Simulation summary

| formula | system | theory | result |
|---|---|---|---|
| the third transition state in the aqueous oxidation of the Si-Si bond of Si(SiH3)F2-SiH3 (a cluster model of silicon) by HO2⁻ | 6 further explicit waters, etchant at 1 mol/L, multistep oxidation; at this point: Si-O forms, Si-Si breaks, O-O breaks and H transfer | B3LYP-D4/C-PCM | internuclear distance of the scissile Si–Si bond to the leaving group 2.487 angstrom; imag. freq. (abs. value) 400 cm-1 |
| second transition state in the aqueous oxidation of the Si-Si bond of SiH₂(SiH₃)-SiH₃ (a cluster model of silicon) by H₂O₂ | 6 further explicit waters, etchant at 1 mol/L, multistep oxidation; at this point: Si-O forms, Si-Si breaks, O-O breaks and H transfer | B3LYP-D4/C-PCM | internuclear distance of the scissile Si–Si bond to the leaving group 2.462 angstrom; imag. freq. (abs. value) 553 cm-1; interatomic distance r(Si-O) for the developing bond 2.602 angstrom; angle between the forming bond and the leaving-group bond 42 deg |